Computed values

1. ferroelectric LiNbO3, point defect Lu_{Nb}, 1 out of 8: DFT-r2SCAN substitution energy E_sub 3.7 eV
2. trigonal AgF6KRu [P312, trigonal]: DFT-HSE06 (remark: doubtful) computed max. energy gap near E_F 2.364 eV
3. trigonal Si7Zr10 [P-31m, trigonal], point defect As_{Si} (6-fold site), 1 out of 21: BEEF-vdW (remark: doubtful: it includes the strain energy of another functional's geometry) substitution energy E_sub -1.1 eV
4. rhombohedral Mg4NiRh3 [R-3m, rhombohedral]: N12 N(E) within ~0.4 eV of E_F 0.609 states/eV per atom
5. tetragonal AlAuNb [I4mm, tetragonal], point defect V_{Nb}×, 27 atoms per supercell, pure elements as reference: DFT-HSE06 (remark: doubtful: it includes the strain energy of another functional's geometry) defect formation energy 1.7 eV
6. monoclinic CO3Zr8 [C2/m, monoclinic], point defect V_{Zr}× (site 1 of 3), 36 atoms per supercell, pure elements as reference: MACE-MPA-0 (machine-learned potential) defect formation energy 2.8 eV
7. Pt2Ni5 [C2/m]: DFT-HSE06 net magnetic moment μ 0.8 μ_B/atom
8. ThAu2Si2 [I4/mmm], (100) surface, 8.6 Å film: DFT-r2SCAN N(E) within ~0.2 eV of E_F 0.461 states/eV per atom
9. monoclinic La2Ni3Si2(110) [C2/m, monoclinic], thickness t = 10.4 Å: r2SCAN+rVV10 computed energy gap 0.0 eV
10. TiNbAlN [P-6m2]: SevenNet-l3i5 (machine-learned potential) formation energy -1.0 eV per atom
11. orthorhombic BrF2KPb(100) [Cmcm, orthorhombic], thickness t = 5.9 Å: DFT-r2SCAN IP 6.7 eV
12. orthorhombic C2CuZr4 [Cmcm, orthorhombic]: DFT-r2SCAN N(E) within ~0.4 eV of E_F 0.577 states/eV per atom
13. tetragonal Pb3SeSn2Te4(110) [I4/mmm, tetragonal], thickness t = 9.5 Å: DFT-HSE06 IP 4.5 eV
14. orthorhombic Ni2Si(010) [Pmmn, orthorhombic], thickness t = 3.8 Å: rev-vdW-DF2 (remark: doubtful: it includes the strain energy of another functional's geometry) specific surface energy 2.2 J m-2
15. MnIr5, (010) film, about 11 Å thick, with Co for the outermost Ir: vdW-DF-cx N(E) within ~0.2 eV of E_F 1.554 states/eV per atom, spin polarization near E_F -12.77 %, largest single-site spin moment (m_max) 1.874 Bohr magnetons
16. tetragonal BaO2Y2 [I4/mmm, tetragonal]: OFR2 (remark: doubtful: it includes the strain energy of another functional's geometry) formation energy -2.4 eV per atom
17. tetragonal Ga3Mg [I4/mmm, tetragonal]: DFT-HSE06 N(E) within ~0.4 eV of E_F 0.316 states/eV per atom
18. monoclinic Cs4S14Ti3 [C2/c, monoclinic], point defect Nb_{Ti} (8-fold site), 1 out of 6: DFT-HSE06 (remark: doubtful) computed max. energy gap near E_F 1.240 eV
19. trigonal Ca2MgS3 [P-3m1, trigonal]: PET-OMat-S (machine-learned potential) lowest ω_opt(Γ) (< 0 if imaginary) 121.4 cm⁻¹
20. F6GaNb, film with its surfaces parallel to the (001) planes, roughly 13 angstroms thick, using the ordered phase's crystallographic axes, outermost fluorine atoms replaced by bromine: DFT-r2SCAN computed energy gap 3.1 eV
21. tetragonal AlGaPd [I4mm, tetragonal], point defect Sn_{Ga}, 1 out of 9: DFT-r2SCAN cell length a 3.386 Å, lattice constant c 8.035 Å, average of the 10 shortest interatomic distances from the doping site 2.806 Å, per-atom volume change ΔV/V_0 2.490 %
22. Ba2SeTe [Pmmn], (010) surface, 6.8 Å film: SCAN+rVV10 (remark: doubtful: it includes the strain energy of another functional's geometry) specific surface energy 0.4 J m-2
23. Fr2MgSe2 [Ibam]: MS-PBEl formation energy -1.3 eV per atom
24. CuPt2, film with its surfaces parallel to the (001) planes, around 11 Å in thickness: DFT-HSE06 work function 5.9 eV